DFT results

TaNbIrPt in Pmmm, orthorhombic by r2SCAN meta-GGA => L* value 80, CIELAB a* -1, yellowness (b*) -2, C* (CIELAB color) 2
FrCuPuS3 in Cmcm by r2SCAN+rVV10 => ΔH_f -1.50 eV atom⁻¹